| formula | symmetry | system | method | remark | result |
|---|---|---|---|---|---|
| monoclinic indium gallium zinc oxide (InGaZnO$_{4}$) | P2/m | N$_\text{O}$ center, ordered cation arrangement, O site bonded to 2 Ga and 2 Zn at 2.03 Å on average, net magnetization 1 μB (q = 0), 0 μB (q = -1) | HISS | such values missed their lab check | emission width at 0 K (hole capture at charge -1) 0.46 eV |
| 4H-carborundum | - | W$_\text{i}$ center, spin-polarized, total moment 1 μB at charge state +1 and 0 μB at charge state 0 | DD-r2SCAN | such values missed their lab check | emission width at 0 K (electron capture at charge +1) 0.34 eV; emission width at 0 K (hole capture at charge 0) 0.38 eV |
| beta-gallia | C2/m | Li$_\text{Ga}$ center, Ga site with 4 O ligands, mean bond length 1.84 Å, net spin moment 1 μB when the charge is -1 and 0 μB when it is -2, metastable geometry at charge -2 | DFT (r2SCAN) | such values missed their lab check | emission width at 0 K (electron capture at charge -1) 0.50 eV |
| diamond cubic elemental silicon | - | Os$_\text{i}$ center, spin-polarized, total moment 1 μB at charge state +1 and 2 μB at charge state 0 | hybrid DFT (HSE06) | such values missed their lab check | emission width at 0 K (electron capture at charge +1) 0.05 eV; emission width at 0 K (hole capture at charge 0) 0.05 eV |
| α-aluminium oxide | R-3c | Se$_\text{O}$ center, spin-polarized, total moment 1 μB at charge state +1 and 0 μB at charge state 0 | DD-r2SCAN | one charge is never the lowest (negative U); such values missed their lab check | emission width at 0 K (electron capture at charge +1) 0.74 eV; emission width at 0 K (hole capture at charge 0) 0.71 eV |
| beta-trisilicon tetranitride | P6$_{3}$/m | N$_\text{Si}$ center, net spin moment: 1 μB for charge 0, 0 μB for charge -1, metastable defect configuration for charge 0 | HISS | such values missed their lab check | emission width at 0 K (electron capture at charge 0) 0.72 eV; emission width at 0 K (hole capture at charge -1) 0.69 eV |
| alpha-quartz silicon dioxide | - | Ir$_\text{Si}$ center, net spin moment: 2 μB for charge +1, 3 μB for charge 0, metastable defect configuration for charge +1 | hybrid DFT (HSE06) | such values missed their lab check | emission width at 0 K (electron capture at charge +1) 0.58 eV |
| wurtzite GaN | P63mc | Sc on Ga's site next to a vacancy of Ga, net spin 3 μB at charge 0 and 2 μB at charge -1 | HISS | the spin is unsure; such values missed their lab check | emission width at 0 K (electron capture at charge 0) 0.43 eV; emission width at 0 K (hole capture at charge -1) 0.40 eV |
| monoclinic hafnium dioxide | - | Ti$_\text{i}$ center, spin-polarized, total moment 1 μB at charge state +1 and 0 μB at charge state 0 | HISS | the spin is unsure; the host also self-traps holes; such values missed their lab check | emission width at 0 K (hole capture at charge 0) 0.48 eV |
| diamond-cubic germanium | - | Cu$_\text{Ge}$ center, spin-polarized, total moment 1 μB at charge state -2 and 0 μB at charge state -3 | hybrid DFT (HSE06) | such values missed their lab check | emission width at 0 K (electron capture at charge -2) 0.08 eV; emission width at 0 K (hole capture at charge -3) 0.06 eV |
| zinc-blende ZnSe | F-43m | Ni on Zn's site, net spin 2 μB at charge 0 and 1 μB at charge -1 | hybrid DFT (HSE06) | such values missed their lab check | emission width at 0 K (electron capture at charge 0) 0.15 eV; emission width at 0 K (hole capture at charge -1) 0.15 eV |
| HfZrO4 | Pc | Pt on Hf's site, net spin 1 μB at charge +1 and 0 μB at charge 0 | DD-r2SCAN | such values missed their lab check | emission width at 0 K (electron capture at charge +1) 0.50 eV |
| zinc-blende InP | F-43m | O on P's site, net spin 0 μB at charge +1 and 1 μB at charge 0 | DFT (r2SCAN) | such values missed their lab check | emission width at 0 K (hole capture at charge 0) 0.12 eV |
| hexagonal lanthanum(III) oxide | P-3m1 | Zr$_\text{La}$ center, spin-polarized, total moment 1 μB at charge state 0 and 0 μB at charge state -1 | DFT (r2SCAN) | the host also self-traps holes; such values missed their lab check | emission width at 0 K (hole capture at charge -1) 0.42 eV |
| rutile titania | P4$_{2}$/mnm | Ag$_\text{Ti}$ center, spin-polarized, total moment 1 μB at charge state -2 and 0 μB at charge state -3 | HISS | depends on the cell's size; such values missed their lab check | emission width at 0 K (electron capture at charge -2) 0.55 eV |
| zinc-blende SiGe | F-43m | interstitial vanadium (V, which isn't a vacancy), an ordered alloy, net spin 2 μB at charge +1 and 1 μB at charge 0, in a metastable form at charge +1 | HISS | a lower electronic state was found; the spin is unsure; such values missed their lab check | emission width at 0 K (hole capture at charge 0) 0.12 eV |